r²SCAN gives Ba<sub>2</sub>UVS<sub>6</sub> (Fm-3m) a calculated energy gap E<sub>g</sub> in the insulating spin channel of 1.62 eV.
r²SCAN predicts that RuCuAl<sub>2</sub> (P4/mmm) has a bulk resistivity times mean free path along the axis where the product is largest of 13.3 ×10⁻¹⁶ Ω m².